Computed values

post-perovskite sodium magnesium fluoride | r2SCAN+rVV10 | density 3.22 g/cm³ | energy above competing phases 26 meV/atom | cohesive energy 4.64 eV/atom [observed: NaMgF3 (neighborite, Pnma): density 3.058 g/cm³ (X-ray density)]
BiSeCl [Pnma] | r2SCAN+rVV10 | density 6.42 g/cm³ | energy above competing phases 8 meV/atom | cohesive energy 3.00 eV/atom